DFT results

We ran r²SCAN+SOC on tetragonal SrZnBiSb (I4/mmm, No. 139) (remark: doubtful: it includes the strain energy of another functional's geometry) and found that its heat of formation is -0.63 eV atom⁻¹. We ran DFT (r2SCAN) on hexagonal MgCo6SbAs3 (P-6m2, No. 187) and found that its lattice parameter along the a axis is 6.974 Å and its length of lattice vector c is 3.591 Å. We ran DFT (PBEsol) on neutral V_Ge in orthorhombic Rb2ZnGe (Cmcm, No. 63) (32-atom supercell, referenced to the pure elements) (remark: doubtful) and found that its formation energy E_f is 1.86 eV. When Al_Ga in monoclinic AgCd2GaS2Se2 (Pm, No. 6) (1 of 4 replaced) is calculated with DFT (PBEsol), the computed energy of the lowest unoccupied state relative to the highest occupied state is 0.000 eV. When monoclinic Y2Ni2Cu3 (C2/m, No. 12) is calculated with DFT (PBEsol), the density of states within about 0.4 eV of the Fermi energy is 0.603 states/eV per atom. When LiScPdGe (F-43m) is calculated with DFT (PBEsol), the heat of formation is -0.80 eV atom⁻¹. We ran hybrid DFT (HSE06) on Zr6FeAs2 (P-62m) and found that its V/N is 19.2 Å^3/atom. When a (010) slab of orthorhombic MnFe2Ni3 (Amm2, No. 38) (film thickness 6.9 Å) is calculated with DFT (LDA), the work function φ is 4.45 eV. We ran HSE12s on neutral V_Mo in monoclinic Ta3W3Mo (Cm, No. 8) (calculated in a cell of 28 atoms) and found that its density of states within about 0.4 eV of the Fermi energy is 0.631 states/eV per atom. We ran optB88-vdW on a (010) slab of orthorhombic Ba2TiS3Se (Immm, No. 71) (film thickness 12.2 Å) and found that its electron affinity is 4.08 eV. When a neutral La-on-Cu antisite in LaCu4In (F-43m) (24-atom cell, from the pure elements) is calculated with mBEEF (remark: doubtful: it includes the strain energy of another functional's geometry), the formation energy E_f is 2.35 eV. As measured, undoped ZnTiO3 (R-3) has a band gap of 3.1 eV. We ran DFT (r2SCAN) on Pt_Zn in LiNbO3-type ZnTiO3 (R3c, No. 161) (1 of 8 replaced) and found that its computed max. energy gap near EF is 1.475 eV and its computed energy of the lowest unoccupied state relative to the highest occupied state is 1.475 eV. We ran DFT (r2SCAN) on a (0001) slab of rhombohedral CoCu4 (R-3m, No. 166) (film thickness 10.3 Å) and found that its density of states within about 0.2 eV of the Fermi energy is 0.399 states/eV per atom, its spin polarization ratio near the Fermi energy is -24.82 % and its maximum local spin moment is 1.921 μB. We ran DFT (PBEsol) on orthorhombic FePd5 (Cmmm, No. 65) and found that its V/N is 14.2 Å^3/atom. When a 2D form of triclinic H3CdSI3 (P1, No. 1) (2L) is calculated with HISS, the computed Eg is 3.43 eV. When a (001) slab of orthorhombic LaIrIn2 (Cmcm, No. 63) (film thickness 12.2 Å) is calculated with r²SCAN+SOC, the density of states within about 0.2 eV of the Fermi energy is 0.595 states/eV per atom. When tetragonal Sr2La6Li3Mg (I4mm, No. 107) is calculated with DFT (r2SCAN), the heat of formation is 0.10 eV atom⁻¹. We ran PBEsol+DMFT on rhombohedral Co2AgAl4 (R-3m, No. 166) and found that its max. long-lived d moment (PM state) is 0.357 μB and its largest equal-time local magnetic moment of any d shell is 1.393 μB. We ran HISS on a (11-20) slab of MgHgI2 (approximately 8 Å thick, indexed in the ordered unit cell, with Cl on the outermost I sites) and found that its computed minimum vertical band gap is 2.555 eV. When a (0001) slab of Sc3Zr (~8 Å thick, outermost Sc replaced by Lu) is calculated with DFT (PBEsol), the work function φ is 3.81 eV. When a (001) slab of tetragonal Sc2Ge (P4/nmm, No. 129) (film thickness 22.3 Å) is calculated with HSE03, the density of states within about 0.2 eV of the Fermi energy is 0.374 states/eV per atom. We ran BLYP on trigonal Cd3ZnS2Se2 (P3m1, No. 156) and found that its computed max. energy gap near EF is 0.813 eV and its computed energy of the lowest unoccupied state relative to the highest occupied state is 0.813 eV. When the (110) surface of CaPtAs (Pmc21) (7.8 Å film) is calculated with DFT (LDA) (remark: doubtful: it includes the strain energy of another functional's geometry), the surface energy per unit area is 1.21 J m-2. When Sc6IrAg5 (Cmmm) is calculated with PET-OMAD-S (machine-learned potential), the heat of formation is -0.44 eV atom⁻¹. When a (11-20) slab of rhombohedral InGa2BAs4 (R3m, No. 160) (film thickness 5.9 Å) is calculated with r²SCAN+D3(BJ), the valence band maximum below the vacuum level is 4.78 eV. We ran PET-OMat-S (machine-learned potential) on tetragonal MgZnGe2P4 (I-4, No. 82) and found that its polycrystalline shear modulus in the Voigt-Reuss-Hill approximation is 38.94 GPa, its VRH-averaged elastic modulus E is 98.03 GPa, its C11 is 104.3 GPa, its C12 is 49.45 GPa, its C13 is 50.66 GPa and its C33 is 99.70 GPa. When neutral F_i in orthorhombic MgSnO2 (Aem2, No. 39) (32-atom supercell, referenced to the pure elements) is calculated with HSE06+D3(BJ) (remark: doubtful: it includes the strain energy of another functional's geometry), the formation energy E_f is -1.68 eV. We ran GAM on rhombohedral Ag5In (R3m, No. 160) (remark: doubtful) and found that its density of states within about 0.4 eV of the Fermi energy is 0.249 states/eV per atom. We ran DFT (PBEsol) on Mo_Fe (4-fold site) in cubic Fe3O4 (Fd-3m, No. 227) (1 of 12 replaced) and found that its lattice parameter along the a axis is 8.451 Å, its average of the 4 shortest interatomic distances from the doping site is 1.810 Å and its change in cell volume per atom is 15.88 %. We ran r²SCAN+D3(BJ) on monoclinic Ca2Cu2Si (C2/c, No. 15) and found that its heat of formation is -0.33 eV atom⁻¹. When CoPt2Pd2 (I4/mmm) is calculated with PBEsol+DMFT, the computed Eg is 0.00 eV. When a neutral Ca-on-Mo antisite in CaMo2Ge2C (P4/mmm) (24-atom cell) is calculated with DFT (LDA), the density of states within about 0.4 eV of the Fermi energy is 0.482 states/eV per atom.